Computed values

hydrogenated amorphous silicon, with 10% H (modelled as H12Si108), one HCl molecule, at one cell's lowest site, centred 2.52 Å from the nearest atom of the undisturbed glass, closest contact H to Si 2.49 Å; r2SCAN on r2SCAN+rVV10 geometries (remark: not checked against measurements; a learned potential made the glass; for the intact gas, which may also react with the glass); solution energy (from the free gas, negative if bound): -0.03 eV
wurtzite-type AlN with gadolinium substituted on 33.3% of the cation sites, (0001) film, equibiaxial strain -1%, one SQS realization (Al32Gd16N48), lowest unconstrained path found for polarization switching in 48 f.u.; r2SCAN+rVV10 (remark: not checked against measurements); switching barrier: 23.7 meV per formula unit
Ti(CH3)Cl2 adsorbed on Si-terminated C49-TiSi2(021) (axes a < c < b); RPBE//rev-vdW-DF2 (remark: the same calculation in rev-vdW-DF2 missed its lab check; the surface itself rearranges); formation energy (against Ti(s), CH4(g), HCl(g) and H2(g)): -1.97 eV
beta-Si3N4 (P63/m), Y on Si's site, charge -1, no free-carrier scattering, averaged over directions; PBEsol (partly with r2SCAN force constants) + T-matrix and Boltzmann transport (remark: the same calculation in r2SCAN missed its lab check on dopants that give free carriers; the defect's scattering is probably a little low; this method makes the pure crystal's conductivity far too high; a defect's relative effect may be much too large); threshold defect concentration (lowering the lattice thermal conductivity at 300 K by 10%): 1.9e+18 cm⁻³; threshold defect concentration (lowering the lattice thermal conductivity at 300 K by 50%): 2.9e+19 cm⁻³
amorphous oxide with a metal composition of In:Ga:Zn = 2:1:1, O atom (bonded to 3 In; 3.04 Å from the defect) at an O vacancy (charge +2; the missing O was bonded to 3 In; nearest metals In at 2.2 Å, In at 2.5 Å, Ga at 2.7 Å, Zn at 2.7 Å and Zn at 2.8 Å); r2SCAN (remark: such values missed their lab check; a learned potential made the glass; includes a lasting rearrangement of the glass); quadrupole coupling C_Q of ¹⁷O: 4.30 MHz; field-gradient asymmetry η: 0.53
decomposition of surface-bound Ru(CH3NC(CH3)NCH2) to adsorbed Ru and adsorbed CH3NC(CH3)NCH2 on ruthenium (0001); harmonic transition-state theory on optB88-vdW//rev-vdW-DF2 (remark: the same calculation in rev-vdW-DF2 missed its lab check on barriers); log10 of the forward rate constant in s⁻¹ (200 °C): 7.4; log10 of the forward rate constant in s⁻¹ (300 °C): 8.3; log10 of the forward rate constant in s⁻¹ (400 °C): 8.9; log10 of the backward rate constant in s⁻¹ (300 °C, per site at unit coverages): 6.2
adsorbed Mo cluster of size n = 2 on Rh(111), most favorable adsorption geometry found, cluster unreacted with the surface; RPBE (remark: the same calculation in r2SCAN+rVV10 missed its lab check); binding energy per atom against isolated adatoms (positive if bound): 0.00 eV; energy to detach one atom as an isolated adatom: 0.00 eV; energy per atom relative to the bulk metal: 1.32 eV; binding energy per atom against free atoms (positive if bound): 4.34 eV
polar orthorhombic (Pca21) ZrO2 with Al on 6.25% of the cation sites and compensating vacancies on 1.56% of the O sites, (001) film at -2% biaxial strain, one quasi-random Zr30Al2O63 cell, single domain, axis 1 the long one and 3 along the polarization as counted from fluorite; r2SCAN+rVV10 (remark: functionals disagree widely); clamped-ion piezoelectric constant e33: 0.61 C/m²; internal-strain part of the piezoelectric constant e33: -1.34 C/m²
cubic BP, tantalum-for-boron substitution, dopant-favourable growth limit, (Δμ_Ta, Δμ_B) = (-1.48, -0.39) eV with respect to the elements; r2SCAN with HSE06 band edges (remark: not converged with the cell's size; not checked against measurements); formation energy with Fermi level at valence band top (charge +2): 5.50 eV; formation energy with Fermi level at valence band top (charge +1): 6.17 eV; formation energy with Fermi level at valence band top (charge 0): 6.88 eV; formation energy with Fermi level at valence band top (charge -1): 9.19 eV; formation energy with Fermi level in mid gap: 6.88 eV
NO/θ-CuAl2(001), Al-terminated surface, periodic surface cell of 1.46 square nanometres; r2SCAN+rVV10//rev-vdW-DF2 (remark: not checked against measurements; at best metastable in rev-vdW-DF2); mean adsorption energy per adsorbate (negative if bound) (0.7 per nm²): -3.43 eV
polar o-phase (Pca21) Hf0.5Zr0.5O2 (001) film with 8 layers of metal ions and vacuum on both sides, polar c axis, alternating Hf/Zr planes, (1×2) surface cell, 1 O²⁻ added to the positive face and as many removed from the negative face per 53 Å²; r2SCAN+rVV10 (remark: not checked against measurements); mean bond length of O bound to 2 cations (at the polarization's negative face): 2.01 Å; mean Bader charge of O bound to 2 cations (at the polarization's negative face): -1.25 e; mean bond length of O bound to 3 cations (at the polarization's negative face): 2.16 Å; mean Bader charge of O bound to 3 cations (at the polarization's negative face): -1.34 e; mean bond length of O bound to 4 cations (at the polarization's negative face): 2.22 Å; mean Bader charge of O bound to 4 cations (at the polarization's negative face): -1.38 e
beta-Ga2O3 (C2/m), C on O's site next to interstitial Li, in its lowest form at each charge; HSE06 (remark: not checked against measurements); relaxation volume (charge +1, Fermi level at the valence band top): 10.6 Å³; relaxation volume (charge +1, Fermi level at the conduction band bottom): 18.1 Å³; slope of the formation energy with tensile biaxial strain in the (001) plane (charge +1, Fermi level at the valence band top): -362 meV/%; slope of the formation energy with tensile strain under uniaxial stress along [100] (charge +1, Fermi level at the valence band top): -174 meV/%
the gas-phase ion-pair formation e⁻ + BH2F → BH2⁺ + F⁻ + e⁻; CCSD(T)//ωB97X-D3(BJ) (remark: not checked against measurements); thermochemical threshold energy at 0 K: 12.14 eV
cubic HfN (No. 225), aluminum diffusion via vacancies, substitutional on the Hf site, paired with V_Hf; optB86b-vdW on r2SCAN geometries (remark: not checked against measurements; activation energies built on it missed their lab check); migration barrier (in all three dimensions): 4.34 eV; top of the highest hop in which the guest moves (above the lowest guest-vacancy pair): 2.01 eV
amorphous InGaZnO4 of low density (5.24 g/cm³), O atom (bonded to 2 Ga and 1 Zn; 3.06 Å from the defect) at an O vacancy (charge +2; the missing O was bonded to 2 Ga and 1 Zn; nearest metals Zn at 2.8 Å, Ga at 3.0 Å, Ga at 3.1 Å, Ga at 3.1 Å and Zn at 3.1 Å); LAK on r2SCAN geometries (remark: such values missed their lab check; a learned potential made the glass; includes a lasting rearrangement of the glass); quadrupole coupling C_Q of ¹⁷O: 5.42 MHz
Zn(NiPr2) + H channel of gas-phase ZnH(NiPr2) dissociation; ωB97M-V//ωB97X-D3(BJ) (remark: not checked against measurements); bond dissociation energy at 0 K: 3.55 eV